r2SCAN predicts that shandite Co<sub>3</sub>InSnS<sub>2</sub> has an average QTAIM atomic volume of Co of 11.6 Å^3, an average QTAIM atomic volume of In of 17.3 Å^3, an average QTAIM atomic volume of Sn of 18.4 Å^3 and an average QTAIM atomic volume of S of 18.6 Å^3.

r2SCAN gives tetragonal MnNi<sub>3</sub>Ga<sub>2</sub> in P4/mmm an average QTAIM atomic volume of Mn of 10.9 Å^3, an average QTAIM atomic volume of Ni of 12.5 Å^3 and an average QTAIM atomic volume of Ga of 12.0 Å^3.

r2SCAN predicts that monoclinic Ca<sub>2</sub>Au<sub>3</sub>Ga in Cm has an average QTAIM atomic volume of Ca of 13.8 Å^3, an average QTAIM atomic volume of Au of 28.1 Å^3 and an average QTAIM atomic volume of Ga of 18.5 Å^3.

r2SCAN gives orthorhombic AgCdVO<sub>4</sub> in Pnma an average QTAIM atomic volume of Ag of 18.3 Å^3, an average QTAIM atomic volume of Cd of 14.2 Å^3, an average QTAIM atomic volume of V of 7.3 Å^3 and an average QTAIM atomic volume of O of 13.5 Å^3.

r2SCAN predicts that Sr3Pd2Sn2 in Pbcm has an average QTAIM atomic volume of Sr of 21.2 Å^3, an average QTAIM atomic volume of Pd of 28.3 Å^3 and an average QTAIM atomic volume of Sn of 38.1 Å^3.

r2SCAN gives tetragonal Y<sub>2</sub>PdIn in P4/mmm an average QTAIM atomic volume of Y of 16.9 Å^3, an average QTAIM atomic volume of Pd of 28.6 Å^3 and an average QTAIM atomic volume of In of 33.9 Å^3.

r2SCAN gives monoclinic Ti<sub>4</sub>NbIr in C2/m an average QTAIM atomic volume of Ti of 12.2 Å^3, an average QTAIM atomic volume of Nb of 21.6 Å^3 and an average QTAIM atomic volume of Ir of 27.6 Å^3.

r2SCAN predicts that hexagonal Y<sub>2</sub>Fe<sub>12</sub>As<sub>7</sub> in P-6 has an average QTAIM atomic volume of Y of 14.4 Å^3, an average QTAIM atomic volume of Fe of 12.2 Å^3 and an average QTAIM atomic volume of As of 19.5 Å^3.

r2SCAN gives tetragonal Sc<sub>5</sub>BSe<sub>4</sub> in I4/m an average QTAIM atomic volume of Sc of 11.3 Å^3, an average QTAIM atomic volume of B of 23.3 Å^3 and an average QTAIM atomic volume of Se of 28.8 Å^3.

r2SCAN gives La2ThRe2N6 in I4/mmm an average QTAIM atomic volume of La of 18.8 Å^3, an average QTAIM atomic volume of Th of 17.2 Å^3, an average QTAIM atomic volume of Re of 12.8 Å^3 and an average QTAIM atomic volume of N of 12.2 Å^3.

r2SCAN+rVV10 predicts that trigonal RbHgPaCl<sub>6</sub> in P-31c has an average QTAIM atomic volume of Rb of 30.5 Å^3, an average QTAIM atomic volume of Hg of 42.6 Å^3, an average QTAIM atomic volume of Pa of 17.6 Å^3 and an average QTAIM atomic volume of Cl of 34.3 Å^3.

r2SCAN+rVV10 predicts that tetragonal Tl<sub>6</sub>SBr<sub>4</sub> in P4/mnc has an average QTAIM atomic volume of Tl of 30.5 Å^3, an average QTAIM atomic volume of S of 25.9 Å^3 and an average QTAIM atomic volume of Br of 34.5 Å^3.

r2SCAN gives orthorhombic Sr<sub>2</sub>Pt<sub>3</sub>Al<sub>9</sub> in Cmcm an average QTAIM atomic volume of Sr of 17.0 Å^3, an average QTAIM atomic volume of Pt of 37.8 Å^3 and an average QTAIM atomic volume of Al of 11.1 Å^3.

r2SCAN+U predicts that monoclinic YAcFe<sub>2</sub>O<sub>6</sub> in Cm has an average QTAIM atomic volume of Y of 13.0 Å^3, an average QTAIM atomic volume of Fe of 7.3 Å^3, an average QTAIM atomic volume of Ac of 19.5 Å^3 and an average QTAIM atomic volume of O of 12.3 Å^3.

r2SCAN predicts that tetragonal Nb<sub>14</sub>WGa in P4/mmm has an average QTAIM atomic volume of Nb of 17.4 Å^3, an average QTAIM atomic volume of W of 20.8 Å^3 and an average QTAIM atomic volume of Ga of 18.8 Å^3.

r2SCAN gives Ba2Rh3InSn4 in P-4m2 an average QTAIM atomic volume of Ba of 25.9 Å^3, an average QTAIM atomic volume of Rh of 24.6 Å^3, an average QTAIM atomic volume of In of 23.6 Å^3 and an average QTAIM atomic volume of Sn of 24.4 Å^3.